Computed values

| compound | symmetry | system | theory | remark | result |
|---|---|---|---|---|---|
| amorphous HfO2 bearing 6.7 OH groups per square nanometer | - | surface Hf atom (bonded to 6 O and H; 3.8 Å below the adsorbate-free surface's top heavy atom; one of 2 alike) beside intact adsorbed BH3, coverage = 0.84/nm2 | r²SCAN on r²SCAN+rVV10 geometries | one small patch, and a learned potential made the glass | Bader charge of Hf (ground state) 2.58 e; Bader charge of Hf (with the core hole, counting its charge) 2.71 e; range of the initial-state Hf 4f7/2 shifts over the like atoms (highest less lowest) 0.18 eV |
| gaseous MnCp2 | - | name: bis(cyclopentadienyl)manganese | G0W0@ωB97X-D3(BJ)//ωB97X-D3(BJ) | not checked against measurements; a ground state's spin is unsure | binding energy of occupied level 1 (counted from the highest, with levels of like energy grouped) 6.5 eV; binding energy of occupied level 2 (counted from the highest, with levels of like energy grouped) 6.9 eV; binding energy of occupied level 3 (counted from the highest, with levels of like energy grouped) 7.2 eV; binding energy of occupied level 4 (counted from the highest, with levels of like energy grouped) 7.5 eV; binding energy of occupied level 5 (counted from the highest, with levels of like energy grouped) 8.9 eV; binding energy of occupied level 6 (counted from the highest, with levels of like energy grouped) 9.2 eV |
| hydroxyl-covered β-Ga2O3(010) surface bearing 5.8 terminal and 5.8 bridging OH groups nm⁻² | - | reaction O-Ga(NMe2)2* + H2O → O-Ga(NMe2)(OH)* + HNMe2 (co-reactant's ligand exchange; following O-H* + Ga(NMe2)3 → O-Ga(NMe2)2* + HNMe2; the grafted Ga is bonded to one O and one OH of the surface), lateral cell area of 1.37 nm² | HSE06-D3(BJ)//r²SCAN+rVV10 | r2SCAN+rVV10 missed its lab check on barriers; a higher saddle may lie on the way; the saddle covers only a later part of the step | activation barrier (from the adsorbed state) 0.65 eV; transition-state energy (relative to the separated reactants) -0.19 eV |
| wurtzite aluminum nitride | P63mc, hexagonal | complex of a substitutional Y impurity at the Al site and a substitutional Li impurity at the Al site, charge -1, spin 1/2, about Cs symmetry, nucleus: Al with 4 N at 1.84 to 1.91 Å, 1.84 Å from the atom with the most spin, mean of 2 alike | DD-PBE0 on HSE06 geometries | - | quadrupole coupling eQVzz/h of ²⁷Al 4.84 MHz; net spin on the atom (in its Voronoi cell) -0.001 electrons |
| amorphous Ga-Zn oxide (Ga:Zn = 1:2) | - | Zn atom (bonded to 5 O; 3.58 Å from the defect) at an O vacancy holding one H (charge +1; as H on metal; the missing O was bonded to 1 Ga and 3 Zn; nearest metals Ga at 1.8 Å, Zn at 2.3 Å, Zn at 2.4 Å, Zn at 2.5 Å and Zn at 3.6 Å) | HSE06 on r²SCAN geometries | such values missed their lab check; a learned potential made the glass | quadrupole coupling C_Q of ⁶⁷Zn 13.8 MHz |
| TaSi2 (tantalum disilicide) | P6222, hexagonal | Pd diffusion via vacancies, replacing silicon, with a silicon-site vacancy as its partner | PBEsol on r²SCAN geometries | not checked against measurements | solute-vacancy binding energy (positive if they attract) -0.08 eV |
| chlorine-terminated silicon (111) with one chlorine atom on each outermost silicon atom | - | surface Cl atom (bonded to Al of the adsorbate; 3.0 Å above the adsorbate-free surface's top heavy atom) beside reacted AlMe2(OiPr) (split into C4H10AlClO (with Cl from the slab, with no bond to the surface) and CH3 (on Si)), coverage = 0.87/nm2 | r²SCAN on r²SCAN+rVV10 geometries | other products may be lower | Bader charge of Cl (ground state) -0.82 e; Bader charge of Cl (with the core hole, counting its charge) 0.01 e |
| polar o-phase (Pca21) ZrO2 (001) film with 6 layers of metal ions and vacuum on both sides | - | P ∥ c, 1×2 supercell of area 53 Å², 2 OH⁻/H⁺ adsorbate pairs on the +/− polar faces, 2 Y on Zr sites plus 1 V_O, dopants in the first cation layer at the − face | r²SCAN+rVV10 | not checked against measurements; includes a lasting rearrangement of the host | mean effective coordination number of Y 5.4; mean bond length of Y 2.248 Å; mean Bader charge of Y 2.23 e; shortest distance from Y to Y 3.47 Å; shortest distance from Y to O vacancy 2.24 Å; mean change in the bond vectors far from the dopants 0.01 Å |